Computed values

An In atom (bonded to 6 O; 3.92 Å from the defect) at an O vacancy holding one H (charge +1; as H on metal; the missing O was bonded to 3 In; nearest metals In at 2.2 Å, In at 2.5 Å, In at 2.6 Å, In at 2.8 Å and Ga at 3.0 Å) in amorphous indium gallium oxide with an atomic In:Ga ratio of 3:1 was studied in r2SCAN meta-GGA (remark: such values missed their lab check, which had only other elements; a learned potential made the glass), where its nuclear quadrupole interaction constant C_Q(¹¹⁵In) equals 154 MHz and its quadrupolar asymmetry parameter ηQ equals 0.45.
tungsten-doped anatase TiO2 (I41/amd), 3.12% Ti-site substitution, 9.1×10²⁰ cm⁻³ (periodic dopants in the neutral charge state, lattice vectors of the r2SCAN-relaxed undoped host, spin-orbit effects omitted) was studied in r2SCAN meta-GGA (remark: the same calculation in HSE06 missed its lab check), where its theoretical dopant-induced band-gap change ΔEg between host-derived band edges equals 0.071 eV.
An interstitial cadmium atom in molybdenum mononitride (space group Pnma) was studied in r2SCAN meta-GGA (remark: not checked against measurements; the perfect host can distort, which makes this less sure; it pushes an atom of Mo off its site), where its Cd defect formation energy (reference: elemental bulk Cd) equals 10.80 eV.
Within ωB97M-V/SMD//B3LYP-D4, the reaction Si(OH)F2-OSi(OH)3 + HO2⁻ (aq, Si-O cleavage, anion O-O bond kept, SiO2 cluster model) (with 3 extra explicit water molecules and 1 M etchant, via an associative route) (remark: this method missed its lab check) is found to have a ΔG‡(25 °C, largest rise from reactants or any earlier minimum, incl. off-path) of 78.7 kJ/mol, a log10 of the pseudo-first-order Eyring rate constant per bond in s⁻¹ at 25 °C and 1 mol/L etchant of -1.0 and a log_10 of the per-bond second-order Eyring rate constant (M⁻¹ s⁻¹) at 25 °C in the dilute limit of 10.0.
The zinc-zinc pair (Zn_Cu–Zn_Cu) in cuprite dicopper oxide (charge 0, atom: Zn with 2 O at 1.96 Å and 1 Zn at 2.34 Å, part of the defect) was studied in r2SCAN ΔSCF (remark: such values missed their lab check, which had only other elements; less sure, as charge may have moved towards the hole), where its Zn 2p core-level shift with respect to Zn_Cu in the +1 charge state equals -1.46 eV and its final-state component of the Zn 2p CLS (vs. Zn_Cu with q = +1) equals 0.10 eV.
Vacancy-mediated migration of tin in molybdenum monocarbide (space group P-6m2) (substitutional on the C site, paired with V_C) was studied in RPBE on r2SCAN geometries (remark: not checked against measurements; an upper bound; activation energies built on it missed their lab check), where its barrier to migration parallel to the (001) plane equals 2.69 eV, its upper bound on the migration barrier for three-dimensional diffusion equals 4.42 eV and its energy of the highest solute–vacancy exchange transition state above the lowest-energy solute–vacancy pair equals 2.63 eV.
Within r2SCAN meta-GGA, the beryllium-sulfur pair (Be_Ga–S_N) in wurtzite gallium mononitride (space group P63mc) (charge 0, Cs symmetry, local vibrational mode: the 5th highest of 5, mostly of atoms other than the defect's Be, in a phonon gap) (remark: its lab check passed, but had no case like this) is found to have a harmonic isotope shift for ³²S → ³⁴S at an S atom 2.14 Å from the defect's Be of -4.6 cm^-1.
An O atom (bonded to 1 In and 2 Ga; 2.64 Å from the defect) at an O vacancy with one H 2.6 Å away (charge -1; as H on metal; the missing O was bonded to 2 In and 1 Ga; the metals nearest to the vacant site are Ga at 1.6 Å, In at 1.9 Å, In at 2.0 Å, Ga at 3.6 Å and In at 3.7 Å) in amorphous In-Ga oxide (In:Ga = 1:1) was studied in LAK on r2SCAN geometries (remark: such values missed their lab check; a learned potential made the glass; metals trap two of the electrons, and in HSE06 such forms are almost never as stable as charge +1), where its oxygen-17 quadrupolar coupling C_Q equals 3.04 MHz.
An O atom (bonded to 1 In, 1 Ga and 1 Zn at 1.85 to 2.07 Å) in a-In–Ga–Zn–O with cation ratio In:Ga:Zn = 2:1:2 (undefected host, quenched structure no. 6) was studied in r2SCAN meta-GGA (remark: such values missed their lab check; a learned potential made the glass), where its oxygen-17 quadrupolar coupling C_Q equals 5.14 MHz and its quadrupolar asymmetry parameter ηQ equals 0.41.
the reaction cyclo[C(CHCH2)CHCHCHCH]* → cyclo[C(CCH2)CHCHCHCH]* + H* on Ni-terminated δ-Ni2Si(100) (axes b < a < c) precovered with 15.3 Si per nm² (1.05 nm² cell) was studied in rev-vdW-DF2 (remark: this method missed its lab check on clean surfaces' barriers; the surface itself rearranges; the barrier may be too high, as the path starts above the reactants' lowest state), where its reverse barrier height, Eb,rev, from products at infinite separation on the surface equals 1.41 eV.
The ligand transfer Cl* + HCOOH → HCOO* + HCl, which hands HCOO to the added Co atom (originally bonded to 4 Cl) on CoCl2(10-14) slab with one more CoCl2 unit (1.49 nm^2 surface supercell) was studied in r2SCAN+rVV10 (remark: the saddle may be that of another motion), where its ZPE correction to the activation energy from the adsorbed state equals -0.12 eV and its zero-point contribution to the energy of the transition state above the separated reactants equals -0.06 eV.
Within r2SCAN+rVV10, the reaction O-AlMe(OiPr)* + OH → O-Al(OH)(OiPr)* + Me (ligand's substitution by a radical; following O-H* + AlMe2(OiPr) → O-AlMe(OiPr)* + CH4; the grafted Al is bonded to one O and one OH of the surface) on hydroxylated α-cristobalite SiO2(101) with 4.9 single silanols per nm² (periodic surface cell, 1.63 nm²) is found to have an Al-O bond length of the newly formed bond in the product of 1.70 Å.
Within DFT (PBEsol), randomly placed S atoms on Ru sites in Ru (space group P63/mmc) (6.2 per 100 lattice sites) is found to have a r.m.s. atomic displacement √⟨u²⟩ relative to the lattice sites of 0.13 Å and a max. principal strain vs. ideal crystal of equal volume, any cell, ±2 % points of 0.2 %.
The reaction Si2H6(g) → SiH3* + SiH3* (dissociative adsorption; SiH3 goes to the Ga atom and SiH3 to the As atom) at two bonded surface atoms (bare Ga and bare As) on bare GaAs(111)A-(2×2) (periodic surface cell, 1.66 nm²) was studied in HSE06-D3(BJ)//r2SCAN+rVV10 (remark: not checked against measurements), where its pre-reaction adsorption energy, negative when bound equals -0.58 eV and its reaction energy with the separated reactants as the zero of energy, to the product equals -0.57 eV.
Within TASK, interstitial H near the interface of SiO2 on relaxed Si0.25Ge0.75(001) (0.4 Å deep in Si0.25Ge0.75 from interface 1, bonded to 2 Si in the +1 charge state and to 1 Si in the -1 state) (remark: one site in one model; a metastable level in HSE06; the same calculation in HSE06 missed its lab check) is found to have a trap energy ET − EV for the +1/0 transition, with respect to the Si0.25Ge0.75 valence band of 0.57 eV.
Within r2SCAN meta-GGA, an O atom (bonded to 2 In and 1 Ga; 3.86 Å from the defect) at an O vacancy holding one H (charge -1; as H on metal; the missing O was bonded to 4 In; nearest metals In at 1.7 Å, In at 1.9 Å, In at 2.6 Å, In at 2.6 Å and In at 4.0 Å) in a-In–Ga–Zn–O with cation ratio In:Ga:Zn = 10:1:1 (remark: not checked against measurements; a learned potential made the glass; it may ionize in a larger cell; metals trap two of the electrons, and in HSE06 such forms are almost never as stable as charge +1; without the cell's charged background, about 0.2 eV higher per unit of positive charge; with the core hole its sign may differ) is found to have a ΔEB(O 1s, initial state) with respect to the pristine-film O average of -0.19 eV and an initial-state O 1s core-level binding energy shift relative to the same atom in the defect-free structure of -0.14 eV.
Nitrogen replacing sulfur in ordered ZnSe0.25S0.75 (space group P-43m) (alloy with an ordered atomic arrangement) was studied in DD-RSH-CAM, where its dNN(N–Zn) at q = 0 equals 2.03 Å, its displacement of N from the lattice site in charge state 0 equals 0.06 Å, its dNN(N–Zn) at q = -1 equals 1.95 Å and its displacement of N from the lattice site in charge state -1 equals 0.00 Å.
ZB AlN containing 12.5% gallium and 12.5% gadolinium (cation basis) (σ = 0, single SQS configuration, Al36Ga6Gd6N48) was studied in r2SCAN+rVV10 (remark: not checked against measurements), where its cell parameter a equals 4.496 Å.
Within r2SCAN-D4//ωB97X-D3(BJ), MoCl5 + HBr → MoBrCl4 + HCl (gas-phase protonolysis) (remark: the same calculation in ωB97M-V missed its lab check on transition metals' reaction enthalpies) is found to have a heat of reaction ΔH at 298 K of -5.7 kJ/mol.
Within ωB97M-V/SMD//B3LYP-D4, the oxidative reaction between the ClO⁻ ion and the Ge–H bond of Ge(SiH3)3–H (model cluster for SiGe) in aqueous medium (extra explicit H2O: 3, etchant: 1 mol/L, mechanism: one-step oxidation) (remark: this method missed its lab check) is found to have an electronic energy of the reactant complex relative to the isolated reactants of -31.6 kJ/mol, an electronic energy of the transition state relative to the separated reactants (Ge-O forms, H-O forms, Ge-H breaks and O-Cl breaks) of 69.9 kJ/mol and an electronic energy of the product complex relative to the isolated reactants of -376.5 kJ/mol.
Within r2SCAN-D4//ωB97X-D3(BJ), the product complex of the gas-phase ligand exchange Cu(acac)2 + Al(CH3)3 → Cu(acac)(CH3) + Al(acac)(CH3)2 (doublet; acac: acetylacetonate) (remark: not checked against measurements) is found to have a ΔH(298 K) relative to separated reactants of -141.4 kJ/mol.
Within r2SCAN meta-GGA, one extra Ge atom in ditantalum carbide (space group P-3m1) (occupying a C site after displacing its C atom) is found to have a QTAIM atomic charge q(Ge) of -1.00 e, a local magnetic moment on Ge of 0 Bohr magnetons, a relaxation volume of 16.1 Å³, a d_min(Ge-Ta) of 2.35 Å and a d_min(Ge-C) of 2.57 Å.
Ge on Ti's site in amorphous Ti47N33O20 (mean over sites) was studied in r2SCAN meta-GGA (remark: a learned potential made the glass), where its Bader effective charge of Ge, positive for electron loss equals 1.02 e, its Bader region volume of the Ge atom equals 12.6 Å³, its magnetic moment of Ge equals 0 Bohr magnetons and its first-neighbour distance of the Ge atom equals 1.91 Å.
the reaction Mo(CH2CHCH2)Cp(CO)2(g) + 21/2 O2(g) → Mo(s) + 8 CO2(g) + 2 CO(g) + 5 H2O(g) was studied in RPBE//rev-vdW-DF2 (remark: this method missed its lab check, putting depositions too far uphill), where its reaction energy (electronic) equals -41.71 eV, its thermodynamic driving force as ΔG of reaction at 200 °C, each gas at 1 bar equals -43.71 eV, its thermodynamic driving force as ΔG of reaction at 300 °C, each gas at 1 bar equals -44.16 eV and its thermodynamic driving force as ΔG of reaction at 400 °C, each gas at 1 bar equals -44.62 eV.
a freestanding WSe2 monolayer with adsorbed B2H6 (coverage 0.66 × 10¹⁴ cm⁻², molecular state) was studied in RPBE-D3//r2SCAN+rVV10 (remark: not checked against measurements), where its E_ads (negative for stable adsorption) equals -0.28 eV.
a freestanding (001)-oriented monoclinic ZrO2 (P21/c) thin film with a thickness of 6 cation layers (2x1 cell, bare film, Ca-doped at 1 Zr sites with 1 O vacancy, cell area 54 Å², dopants in the 2nd cation layer) was studied in PBEsol on r2SCAN+rVV10 geometries (remark: the same calculation in r2SCAN+rVV10 missed its lab check; includes a move of the O vacancy to the surface; the doped film is only metastable with the dopants in the middle), where its segregation energy of calcium relative to the middle of the film, negative if favourable equals -0.658 eV per Ca.
An O atom (bonded to 4 Zn; 2.97 Å from the defect) (the lower in coupling of 2 such) at an O vacancy holding one H (charge +1; as H on metal; the missing O was bonded to 4 Zn; nearest metals Zn at 1.9 Å, Zn at 2.0 Å, Zn at 2.0 Å, Zn at 2.6 Å and In at 3.0 Å) in amorphous indium zinc oxide with an atomic In:Zn ratio of 1:5 was studied in HSE06 on r2SCAN geometries (remark: such values missed their lab check; a learned potential made the glass; the sign means little, as η is near 1), where its oxygen-17 quadrupolar coupling C_Q equals -1.56 MHz.
Antimony replacing gallium in monoclinic gallia (charge +1, spin 1/2, on the Ga site with 6 O at a mean 2.00 Å, about Cs symmetry, nucleus: Sb with 6 O at 2.05 to 2.17 Å, part of the defect and with the most spin) was studied in r2SCAN on HSE06 geometries (remark: this charge is never the stable one; the isotropic part lacks core polarization; in a test radical the isotropic part was over 25% off the all-electron value), where its A_iso(¹²¹Sb) equals 16075 MHz and its anisotropic ¹²¹Sb hyperfine constant b (A∥ = a + 2b) equals 7.91 MHz.
(Li, B) co-doped layered hexagonal ZnO with 4.17% Li and 4.17% B on the cation sites, layers held flat (σ = 0, single SQS configuration, Zn44Li2B2O48) was studied in r2SCAN+rVV10 (remark: not checked against measurements), where its energy relative to the wurtzite phase equals 119.9 meV per formula unit.
Within r2SCAN+rVV10//rev-vdW-DF2, the reaction MoH2Cp2* → MoHCp2* + H* on Si-terminated tetragonal MoSi2(112) precovered with 3.0 (Cp) per nm² (1.65 nm² cell) (remark: the same calculation in rev-vdW-DF2 missed its lab check on clean surfaces' barriers; the search may have missed a lower arrangement of the layer; any barrier to entering the layer is left out) is found to have an energy of the activated complex relative to the reactant in the gas phase of -0.35 eV.
Within rev-vdW-DF2, Ga₁/h-BN monolayer (single adatom) (remark: the same calculation in r2SCAN+rVV10 missed its lab check on barriers) is found to have a minimum activation energy for surface diffusion by hopping of 0.020 eV.
the reaction AlH(CH3)2* → AlH(CH3)* + CH3* on Al-terminated γ-TiAl(110) precovered with 3.7 CH3CH(CH3)O per nm² (cell cross-section 1.37 nm^2) was studied in rev-vdW-DF2 (remark: this method missed its lab check on clean surfaces' barriers; the layer rearranges into a higher form than its reference, and a lower one may exist; the search may have missed a lower arrangement of the layer; the barrier may be far too high, as the top wasn't joined to the reactant; any barrier to entering the layer is left out; no saddle, as the path falls straight to the products; further bonds break past the saddle), where its apparent barrier along the proposed path, referenced to the gas-phase reactant equals -0.60 eV.